First-principles data

CCSD(T)//ωB97X-D3(BJ) predicts that the gas-phase dissociative electron attachment e⁻ + SiH3(OSiMe3) → SiH2(OSiMe3)⁻ + H (remark: not checked against measurements) has a 0 K thermochemical threshold energy of 2.61 eV. CCSD(T)//ωB97X-D3(BJ) predicts that the gas-phase dissociative ionization e⁻ + PtOF → PtF⁺ + O + 2 e⁻ (remark: not checked against measurements; a ground state's spin is unsure) has a 0 K thermochemical threshold energy of 14.25 eV. r2SCAN-D4//ωB97X-D3(BJ) gives the gas-phase dissociative ionization e⁻ + Ru(allyl)Cl(CO)3 → RuCl(CO)3 + allyl⁺ + 2 e⁻ (remark: not checked against measurements) a 0 K thermochemical threshold energy of 10.77 eV. CCSD(T)//ωB97X-D3(BJ) gives the gas-phase dissociative electron attachment e⁻ + Al(nPr)Cl2 → Al(nPr)Cl + Cl⁻ (remark: not checked against measurements) a 0 K thermochemical threshold energy of 1.58 eV. r2SCAN-D4//ωB97X-D3(BJ) predicts that dissociative attachment of an electron to an isolated Be(OH) molecule yielding OH⁻ and atomic Be (remark: not checked against measurements) has a 0 K thermochemical threshold energy of 3.21 eV. ωB97M-V//ωB97X-D3(BJ) predicts that the gas-phase dissociative ionization e⁻ + Al(nBu)Cl2 → Al(nBu)Cl + Cl⁺ + 2 e⁻ (remark: not checked against measurements) has a 0 K thermochemical threshold energy of 18.21 eV. ωB97M-V//ωB97X-D3(BJ) gives the gas-phase dissociative electron attachment e⁻ + GeH3(tBu) → GeH3⁻ + tBu (remark: not checked against measurements) a 0 K thermochemical threshold energy of 1.30 eV. B2GP-PLYP-D3(BJ)//ωB97X-D3(BJ) predicts that the gas-phase dissociative ionization e⁻ + GeMe(CF3) → GeMe⁺ + CF3 + 2 e⁻ (remark: not checked against measurements) has a 0 K thermochemical threshold energy of 9.71 eV.